Simulation summary

Ga2CuSc2 (P4/mbm), (100)-oriented surface, 9.7 Å film by LDA => calculated E_g 0.00 eV
AgCuSr2Ba2Sb2 (P-4m2) by r2SCAN => calculated E_g 0.33 eV
VGeSb, (100) film, about 7 Å thick (on the ordered crystal's own axes), with Nb for the outermost V by HSE06 => calculated E_g 0.00 eV
LaAgPb (P63mc), (11-20) surface, 4.9 Å film by HISS+SOC => calculated E_g 0.33 eV
Cu5Ni (P-3m1), (11-20)-oriented surface, 6.3 Å film by HSE12s => calculated E_g 0.00 eV
Zr2PtSi2Ge, (100) film, about 8 Å thick (on the ordered crystal's own axes), with Sn for the outermost Ge by HSE12 => calculated E_g 0.00 eV
Ge2TeSe2S4 (C2/m) by r²SCAN+rVV10 (remark: doubtful: the gap is so narrow that the bands may be crossed or inverted) => calculated E_g 0.03 eV
Hf2SeS3 (Pm) by HSE06+D3(BJ) => calculated E_g 1.26 eV